{"formula": "anatase O₂Ti", "case": "complex of yttrium incorporated on the titanium sublattice and yttrium incorporated on the titanium sublattice, charge -1, spin 1/2, about C1 symmetry, nucleus: Ti with 6 O at 1.80 to 2.25 Å, 2.25 Å from the atom with the most spin", "xc": "r2SCAN on HSE06 geometries", "quadrupole coupling eQVzz/h of ⁴⁷Ti [MHz]": -35.0, "net spin on the atom (in its Voronoi cell) [electrons]": -0.011}